Calculated properties

1. Cl diffusion along the coincidence interface of Cu(111) with Al-terminated wurtzite AlN(0001), 13:9 lattice match, 13.9° rotation, strains of -2.2% and -2.2% in AlN: RPBE (remark: the same calculation in r2SCAN missed its lab check; an idealized interface) energy of substitutional Cl above the most favourable Cl configuration there 0.00 eV, E(Cl_Cu + V_Cu pair) − E(most stable Cl state there) 0.45 eV, energy of interstitial or interstitialcy Cl above the most favourable Cl configuration there 1.47 eV
2. Cl diffusion along the Σ19 (331)[1-10] symmetric tilt grain boundary in fcc Cu: RPBE (remark: the same calculation in r2SCAN missed its lab check) energy of substitutional Cl above the most favourable Cl configuration there 0.00 eV, E(Cl_Cu + V_Cu pair) − E(most stable Cl state there) 0.11 eV, energy of interstitial or interstitialcy Cl above the most favourable Cl configuration there 0.60 eV
3. Cl diffusion along the Σ3 (112)[1-10] symmetric tilt grain boundary in bcc W: DFT (PBEsol) (remark: the same calculation in r2SCAN missed its lab check) energy of substitutional Cl above the most favourable Cl configuration there 0.00 eV, E(Cl_W + V_W pair) − E(most stable Cl state there) 1.67 eV
4. Cl diffusion along the coincidence interface of Mo(110) with N-terminated WC-type TaN(0001), matched at 15:14 surface cells, rotated by 0.4°, TaN strained by 1.4% and -0.7%: r2SCAN meta-GGA (remark: this method missed its lab check; an idealized interface) energy of substitutional Cl above the most favourable Cl configuration there 0.00 eV, E(Cl_Mo + V_Mo pair) − E(most stable Cl state there) 0.94 eV, energy of interstitial or interstitialcy Cl above the most favourable Cl configuration there 1.00 eV